Computed values

- 4H-SiC, W substituting for Si (W(Si)), 4H polytype, quasi-cubic silicon site, q = +1, 1 unpaired spin, without phonon-carrier scattering, orientation-averaged: PBEsol (partly with r²SCAN force constants) + T-matrix and Boltzmann transport (remark: the same calculation in r2SCAN missed its lab check on dopants that give free carriers; the defect's scattering is probably a little low; leaves out scattering by the defect's spin or reorientation; rough, as its electronic state depends on the k-points; the force constants are rough; sensitive to a small gap between the defect's levels) critical defect concentration for a 10% drop in κL at room temperature 5.7e+17 per cm³, critical defect concentration for a 50% drop in κL at room temperature 1.3e+19 per cm³